bilayer of SnSSe (S-Sn-Se from the bottom) on SnSSe (Se-Sn-S from the bottom) midway between AcB CbA and AcB AcB stacking, stacking listed bottom to top, anions in uppercase
functional: rev-vdW-DF2
remark: not checked against measurements; sensitive to the choice of valence shells
energy relative to AcB CbA stacking: 6.38 meV per unit cell
vertical distance between the nearest atomic planes of adjacent layers: 3.042 Å